With r2SCAN, we obtain for LaAg7Al5 (Imm2, No. 44) a shortest Ag–Al distance of 2.67 Å, a NN Al–Al separation of 2.67 Å and a shortest La–Ag distance of 3.15 Å. With r2SCAN, we obtain for AgSeO4 (C2/c) a volume of 15 A^3/atom.